Computed values

According to rev-vdW-DF2, B2 adsorbed on Si-terminated IrSi(011) (axes b < a < c) has a shortest bond from adsorbate B to surface Ir of 2.04 Å, a shortest bond from adsorbate B to surface Si of 2.22 Å and a B-B bond length within the adsorbate of 1.68 Å.
According to rev-vdW-DF2, BHN(C(CH3)(NCH3))(CH3)* on Ir(111) (remark: some starts fell apart, so it may be short-lived) has a shortest bond from adsorbate B to surface Ir of 2.04 Å, a shortest bond from adsorbate H to surface Ir of 1.72 Å, a shortest bond from adsorbate N to surface Ir of 2.02 Å, a shortest bond from adsorbate C to surface Ir of 2.18 Å, a B-H bond length within the adsorbate of 1.47 Å and a B-N bond length within the adsorbate of 1.49 Å.